Simulation summary

We ran LDA on orthorhombic Co$_2$Si$_3$Ti$_2$Zr (No. 63) (remark: doubtful: it includes the strain energy of another functional's geometry) and found that its enthalpy of mixing ΔH$_{mix}$ from the Cmcm end members Zr$_3$Co$_2$Si$_3$ and Ti$_3$Co$_2$Si$_3$ is 6.098 meV per atom.